DFT results

- LaRh₂Si₂N (space group I4/mmm), +1.5% isotropic strain within the (100) plane: r²SCAN (remark: without LO-TO splitting) top zone-centre optical mode 910 cm^-1